Calculated properties

At the r2SCAN+rVV10 level, tris(dimethylamino)silane adsorbed on a full inhibitor layer of butanethiol (bound by BuSH → C4H9S* + ½ H2; 6.1 per nm²) on clean Cu(111) surface (1.48 nm² cell) shows a d_min(Si_molecule–H_inhibitor) of 3.07 Å, a vertical distance of the precursor's Si above the undisturbed layer's highest heavy atom of 3.0 Å and a net Bader charge on the adsorbed molecule of 0.01 e.